PBEsol predicts that Pb<sub>2</sub>ZrSnO<sub>6</sub> in Amm2 has a calculated band gap of 2.3 eV.

r²SCAN0 gives Ru4GeSi3 in R3 (+2.4% biaxial strain in the (11-20) plane) (remark: doubtful: the step to a band edge, which was taken from another method's bands, may not hold here) a calculated band gap of 1.3 eV.

In the lab, MgO (Fm-3m) shows a band gap of 7.8 eV (rock-salt, approximate). PBE0 gives MgO in Fm-3m a calculated band gap of 6.9 eV.

PBE predicts that Nb<sub>3</sub>C<sub>2</sub> in Pnma has a calculated band gap of 0.0 eV.